| Crystal | Case | Theory | Average nearest-neighbor distance ⟨dNN⟩ [Å] | Slab thickness between the outermost nuclei [Å] | min. internuclear distance [Å] |
|---|---|---|---|---|---|
| α-quartz germania | (0001) facet, film thickness 9.6 Å | DFT-PBE | 1.757 | 7.152 | 1.748 |